Computed values

DFT (r2SCAN) gives Ag substituting for Si at the interstitial-type Frank partial in Si in Fd-3m, #227 (Burgers vector 1/3⟨111⟩, line along ⟨110⟩, fault plane (111), core structure: 5/7 ring, with every atom fourfold, one defect per 15.4 Å of line) (remark: not checked against measurements) an ε(+1/0) − E<sub>VBM</sub> in the bulk of 0.08 eV and an ε(0/-1) − E<sub>VBM</sub> in the bulk of 0.55 eV. HSE06 on r2SCAN geometries gives Mg on Ga's site at the Ga core of the Frank partial of vacancy type in GaAs in F-43m (Burgers vector 1/3⟨111⟩, line along ⟨110⟩, fault plane (111), lowest core structure found, one defect per 16.0 Å of line) (remark: not checked against measurements; includes the potential of a charged line, which depends on the cell) a +1/-1 charge-state transition energy at the dislocation core, referenced to the bulk valence band edge of 0.30 eV. HSE06 on r2SCAN geometries predicts that S_Sb at the Sb core of the 90° Shockley partial dislocation in GaSb in F-43m, #216 (Burgers vector 1/6⟨112⟩, line along ⟨110⟩, glide plane (111), core structure: glide set, with the double-period reconstruction, one defect per 17.3 Å of line) (remark: not checked against measurements; includes the potential of a charged line, which depends on the cell; an electronic state is unsure) has a -1/-3 charge-state transition energy at the dislocation core, referenced to the bulk valence band edge of 0.51 eV. DFT (r2SCAN) predicts that Al-site Ti at a c-type TSD in AlN in P6<sub>3</sub>mc, #186 (b = [0001], u = [0001], lowest-energy core of those found, linear defect density 1/(10.0 Å)) (remark: not checked against measurements) has a +1/0 charge-state transition energy at the dislocation core, referenced to the bulk valence band edge of 2.39 eV, a 0/-1 charge-state transition energy at the dislocation core, referenced to the bulk valence band edge of 2.68 eV, an ε(+1/0) − E<sub>VBM</sub> in the bulk of 3.23 eV and an ε(0/-1) − E<sub>VBM</sub> in the bulk of 4.37 eV.